When Sc migration by the vacancy mechanism in Hf in P63/mmc (on Hf's site, paired with a vacancy of Hf) is calculated with r²SCAN, the magnetic moment of Sc in the lowest-energy state is 0 μB, the defect relaxation volume in the ground state is -6.9 Å3 and the minimum Sc-Hf distance in the ground state is 3.12 Å.